Formula	Symmetry	Theory	Result
SnCd4SeTe4	R3m	vdW-DF3-opt1	calculated bandgap energy 0.37 eV
Y4Si3Ge5	C2	DFT-PBEsol	mean density of states in a window of roughly ±0.4 eV centred on E<sub>F</sub> 0.363 states/eV per atom; largest normal-mode wavenumber at the simulation cell's Brillouin-zone center 342.9 cm^-1; ΔH<sub>mix</sub> relative to YSi<sub>2</sub> (I41/amd) and YGe<sub>2</sub> (I41/amd) 21.36 meV per atom